* strontium aluminum antimonide Sr5Al2Sb6 (Pbam): hybrid DFT (HSE06) calculated minimum vertical gap between the valence and conduction bands 0.59 eV